## ordered Ba0.75Sr0.25Si2 (space group P-3m1), spin-orbit: if heavy
linear response in r2SCAN results
electron-phonon coupling λ: 0.28

## Mn2NTe (space group P4/nmm)
r2SCAN results
net magnetic moment: 0.47 μB per atom

## lithium barium bismuth telluride Li6BaBi2Te (space group R3m)
HSE06+D3 results
formation energy: -0.97 eV per atom

## strontium platinum arsenide Sr4PtAs2 (space group I-42d), temperature: 300
derived from AMSET without the carriers' screening of phonons (r2SCAN's bands fitted to HSE06's, with spin-orbit coupling), and from the phonons' Boltzmann equation (r2SCAN) results
peak figure of merit with electrons at 600 K for the lattice scaled from 300 K: 0.91

## O1-NiO2, wavelength: 589
HSE06 results
refractive index at 589 nm on HSE06's bands: 3.14
birefringence at 589 nm on HSE06's bands: 0.673

## Hf-Rh-Ir-Bi compound Hf2RhIrBi2 (space group P-4m2)
Meep, on r2SCAN with the gap of HSE06 results
wire-grid extinction ratio at 365 nm: 54.0 dB
wire-grid transmittance at 365 nm: 55 %

## nickel gold oxide NiAu3O6 (space group C2/c)
r2SCAN+U results
shear modulus: 22 GPa
Young's modulus: 59 GPa

## YBi2O4Cl (space group P4/mmm)
r2SCAN+rVV10 results
shear modulus: 45 GPa
Young's modulus: 113 GPa

## calciotantite (CaO11Ta4)
r2SCAN results
bulk modulus: 189 GPa

## NiAs-type BiMn
r2SCAN results
formation energy: -0.04 eV per atom
experimental value: formation enthalpy -20.1 kJ/mol (NiAs type, 298 K)

## Hf4K2Mo3O24Si3 (space group C2)
HSE06 results
calculated band gap: 4.09 eV

## AgAu4I5 (space group C2221)
HSEsol results
electronic permittivity: 5.17
lowest optical vibration at Γ: 8 cm⁻¹
highest vibration at Γ, with the longitudinal shift: 212 cm⁻¹

## AsCa4Li2O2Sb (space group P4/mmm)
HSE06 results
calculated least direct gap: 1.10 eV

## K-Cu-Au compound K14Cu30Au15 (space group P4/mmm), wavelength: 633, thickness: 10
r2SCAN, from the optical spectrum results
plasma energy of the free electrons: 3.58 eV

## LiCa2Al (space group Fm-3m)
r2SCAN results
density: 1.72 g/cm³
energy above competing phases: -4 meV/atom
states at Fermi level: 0.62 per eV per atom

## lithium magnesium cadmium phosphide Li2MgCdP2 (space group P-4m2)
r2SCAN results
net magnetic moment: 0.00 μB per atom